At the r²SCAN level, lithium strontium iridium oxide (LiSr<sub>2</sub>IrO<sub>6</sub>) (space group P1, No. 1) shows a theoretical density of 5.51 g/cc, a decomposition energy ΔE<sub>d</sub> (compound minus competing phases) of 161 meV atom⁻¹ and an atomisation energy per atom of 4.79 eV atom⁻¹.

According to r²SCAN, KTi6O12 (space group #12) has a theoretical density of 3.69 g/cc, a decomposition energy ΔE<sub>d</sub> (compound minus competing phases) of 6 meV atom⁻¹, an atomisation energy per atom of 6.55 eV atom⁻¹ and a density of states at the Fermi level of 0.37 per eV per atom.

At the r2SCAN+rVV10 level, PbI<sub>2</sub> (lead diiodide) (space group I4<sub>1</sub>/amd, No. 141) shows a theoretical density of 5.88 g/cc, a decomposition energy ΔE<sub>d</sub> (compound minus competing phases) of 57 meV atom⁻¹ and an atomisation energy per atom of 2.68 eV atom⁻¹. Experiment gives PbI2 (P-3m1) a cohesive energy of 1.97 eV per atom. Experiment gives PbI2 (hexagonal, layered, P-3m1) a density of 6.2 g/cm³.

At the r²SCAN level, BaKMoO<sub>6</sub>Rh (space group F-43m, No. 216) shows a theoretical density of 6.27 g/cc, a decomposition energy ΔE<sub>d</sub> (compound minus competing phases) of 80 meV atom⁻¹ and an atomisation energy per atom of 5.21 eV atom⁻¹.